Simulation summary

ferroelectric orthorhombic (Pca2_1) HfO2 with 3.12% uncompensated oxygen vacancies (per O site), in its most stable orientation for a coherent match to the (111) plane of the polar polymorph under 0% biaxial strain, Hf32O62 supercell by r2SCAN+rVV10 (remark: not checked against measurements) → min(apc, bpc, cpc) 5.015 Å, intermediate pseudo-cubic cell parameter 5.024 Å, max(apc, bpc, cpc) 5.229 Å